With PBE, we obtain for trigonal B3NP2 in P3m1 (remark: doubtful) a mean electron effective mass of 0.43 m_e.
With PBEsol, we obtain for rhombohedral RbLaS2 in R-3m (under uniaxial strain of +1.6% in the [0001] direction) a mean electron effective mass of 0.64 m_e.